compound  case  theory  remark  vibrational frequency of Cl in the fixed host (lowest of three modes) [cm⁻¹]  vibrational frequency of Cl in the fixed host (middle of three modes) [cm⁻¹]  vibrational frequency of Cl in the fixed host (highest of three modes) [cm⁻¹]
an extra Cl atom in amorphous TaC  in one cell, at the highest saddle of the easiest endless path, with nearby atoms Ta 2.36, Ta 2.39, Ta 2.44, C 2.50, C 2.50, Ta 2.86, Ta 2.97 Å away  DFT (r2SCAN)  a learned potential made the glass; no mode is imaginary here, as the unstable one also moves the host  290  311  382
added chlorine atom in amorphous Ta50Si20N30  in one cell, at the most stable site, with nearby atoms Ta 2.54, Ta 2.60, N 2.72, Ta 2.77, Ta 2.87, N 2.88, Ta 2.88, N 2.92 Å away  DFT (r2SCAN)  a most stable site has a host atom moved to another place, and a lower one may have been missed; a learned potential made the glass  167  247  281